DFT results

Formula & Symmetry & Case & Functional & Remark & Result \\
\hline
TiPt8 & I4/mmm, No. 139 & single tin impurity atom & DFT-r2SCAN & it replaces Ti & ΔH_soln (at solute saturation) 0.14 eV; volume change ΔV 4.8 Å³ per solute atom \\
Y5Ru2 & C2/c, No. 15 & single manganese impurity atom & DFT-r2SCAN & it replaces Y & ΔH_soln (at solute saturation) 0.65 eV; volume change ΔV -15.9 Å³ per solute atom; magnetic moment of the solute atom 4.1 Bohr magnetons \\
Hf3Te2 & I4/mmm, No. 139 & single vanadium impurity atom & r²SCAN+rVV10 & it replaces Hf & ΔH_soln (at solute saturation) 0.41 eV; volume change ΔV -2.9 Å³ per solute atom; magnetic moment of the solute atom 1.8 Bohr magnetons \\
B1 ScS & - & single copper impurity atom & DFT-r2SCAN & it replaces S & ΔH_soln (at solute saturation) 0.09 eV; volume change ΔV 1.9 Å³ per solute atom \\